{"compound": "trigonal CdHgZnTe₃(112̄0) surface", "space_group": "No. 156", "system": "4.5 Å thick film", "method": "HSEsol", "ionization energy [eV]": 5.75}